Calculated properties

We ran PBEsol on K2SrIn7 in Cmcm (r2SCAN structure, axes a < b < c) and found that its mean Fermi velocity is 5.42 ×10⁵ m/s.
We ran PBEsol on La3Pd4Zn4 in Immm (r2SCAN structure, axes a < b < c) and found that its mean Fermi velocity is 4.68 ×10⁵ m/s.
We ran LAK on Mg3Au in P6_3/mmc (r2SCAN structure) and found that its mean Fermi velocity is 10.3 ×10⁵ m/s.
We ran r²SCAN + SOC on IrCuB in Fdd2 (r2SCAN structure, axes c < a < b) and found that its mean Fermi velocity is 4.39 ×10⁵ m/s.
When Zr5AgIn3 in P6_3/mcm (r2SCAN structure) is calculated with r²SCAN, the mean Fermi velocity is 2.96 ×10⁵ m/s.
We ran PBEsol on NaPt3O4 in Pm-3n (r2SCAN structure) and found that its mean Fermi velocity is 6.74 ×10⁵ m/s.
When SrMgPt in Pnma (r2SCAN structure, axes b < a < c) is calculated with r²SCAN + SOC, the mean Fermi velocity is 6.10 ×10⁵ m/s.
We ran r²SCAN + SOC on HfGe2 in Cmcm (r2SCAN structure, axes c < a < b) and found that its mean Fermi velocity is 6.38 ×10⁵ m/s.
When YNb6Sn6 in P6/mmm (r2SCAN structure) is calculated with HSE06, the mean Fermi velocity is 5.75 ×10⁵ m/s.
When Al2NiSc in Cmcm (r2SCAN structure, axes a < c < b) is calculated with r²SCAN, the mean Fermi velocity is 5.38 ×10⁵ m/s.
When Pt2CuIn in P4/mmm (r2SCAN structure) is calculated with r²SCAN, the mean Fermi velocity is 8.41 ×10⁵ m/s.
We ran LAK on BaBi3 in Pm-3m (r2SCAN structure) (remark: without dispersion, so weakly bound layers or chains may lie too far apart; the lattice has imaginary phonons at 295 K in one or more functionals) and found that its mean Fermi velocity is 10.6 ×10⁵ m/s.
We ran r²SCAN + SOC on gamma''-NbNi3 in I4/mmm (r2SCAN structure) and found that its mean Fermi velocity is 4.89 ×10⁵ m/s.
When Li13Sn5 in P-3m1 (r2SCAN structure) is calculated with r²SCAN + SOC, the mean Fermi velocity is 7.91 ×10⁵ m/s.
We ran HSE06 on Heusler Ni2NbSn (r2SCAN structure) (remark: the lattice has imaginary phonons at 295 K in one or more functionals) and found that its mean Fermi velocity is 6.52 ×10⁵ m/s.
We ran r²SCAN on CaAl2Ge2 in P-3m1 (r2SCAN structure) (remark: its Fermi surface is small, so slight doping could change this greatly) and found that its mean Fermi velocity is 3.79 ×10⁵ m/s.